DFT-LDA predicts that cobalt replacing tantalum in tantalum tetratelluride (C2/c) (site fraction 1/6) (remark: doubtful: the moment doesn't fit the electron count, so bands are partly filled on this k-mesh) has a calculated highest occupied to lowest unoccupied eigenvalue gap of 0.000 eV.

PET-OMat-S (machine-learned potential) predicts that Mg3RhSc4 (110) (P4/mmm) (film thickness 9.2 Å) has a surface energy σ of 1.0 J/m^2.

BLYP gives a freestanding sheet of ordered Zr0.25Ti0.75SSe (remark: doubtful) a work function of 5.1 eV.

DFT (PBEsol) predicts that the (110) surface of SnSi3C2Ge2 (Fmm2) (7.4 Å film) has a work function of 4.6 eV.

HSE06 hybrid DFT predicts that the (010) surface of Ge5S2SeTe2 (Cm) (5.9 Å film) has a calculated lowest direct bandgap of 0.823 eV.

r2SCAN meta-GGA predicts that Mg4Ag5Sn (P4/mmm) has a lattice parameter a of 3.430 Å, a c of 15.95 Å, a ρ_calc of 6.685 g cm⁻³, an average distance from each atom to its closest neighbor of 2.883 Å and a minimum nearest-neighbour distance of 2.858 Å.

r2SCAN+SOC predicts that the (10-10) surface of LaScPd2Ga2 (P-3m1) (7.7 Å film) has a DOS near EF (about ±0.2 eV) of 0.786 states/eV per atom.

r2SCAN meta-GGA predicts that CoFe5Hf6 (Immm) has a formation enthalpy of -0.2 eV atom⁻¹.